At the r2SCAN level, BaPd$_{3}$Cu$_{2}$ (space group P6/mmm) shows a modulus of rigidity of 45 GPa and a Young's modulus of 119 GPa. According to HSEsol, PbTi2O6 (space group P-31m) has a magnetization M of 0.00 μB per atom. According to r²SCAN+U, hulsite (Fe$_{3}$O$_{2}$(BO$_{3}$)) has a D$_{calc}$ of 4.75 g/cm³ and a formation energy with respect to competing phases of -22 meV/atom. As measured, Fe3O2(BO3) (paigeite, Pbam) has a density of 4.7 g/cm³. According to r2SCAN, the (111) surface of TiNiRh2 (space group P4/mmm) has a surface energy per unit area of 2.35 J m-2. At the r2SCAN level, SrMg$_{2}$P$_{2}$ (space group P$\bar{3}$m1) shows a modulus of rigidity of 45 GPa and a Young's modulus of 107 GPa. At the r2SCAN level, NaMg$_{2}$Sc$_{2}$Zr$_{2}$N$_{3}$ (space group P$\bar{3}$m1) shows a compression modulus of 79 GPa. According to HSE06, Ca$_{2}$Gd$_{3}$Si$_{3}$O$_{13}$ (space group P6$_{3}$/m) has a theoretical electronic band gap of 1.44 eV. At the HSE06 with spin-orbit coupling where it matters, averaged at 300 K level, copper aluminum ditelluride (CuAlTe$_{2}$) (space group I$\bar{4}$2d) shows an average hole effective mass (HSE06) of 0.49 m_0. At the r2SCAN level, AgMg$_{2}$ScTe$_{4}$ (space group I$\bar{4}$2m) shows a heat of formation of -0.92 eV atom⁻¹. According to r2SCAN, MnIr4 (space group P21/c) has a D$_{calc}$ of 19.47 g/cm³, a formation energy with respect to competing phases of 32 meV/atom, a cohesive energy of 6.52 eV atom⁻¹ and an electronic density of states at the Fermi level N(E$_{F}$) of 0.85 per eV per atom. According to r2SCAN, MnOs$_{2}$ (space group P2/m) has a maximum local magnetic moment of 3.29 μB, a magnetization of 0.00 T, an absolute spin polarisation at the Fermi level of 0.00 % and an energy by which FM order is favored over the best competing order of -215 meV per magnetic atom. At the r2SCAN level, Sr8O7(O2) (space group Immm) shows a heat of formation of -2.77 eV atom⁻¹.